Simulation summary

PET-OMat-S (machine-learned potential) predicts that Y2SiWO8 (I-4) (uniaxial [001] strain of +1%) has a V/N of 12.0 Å^3/atom.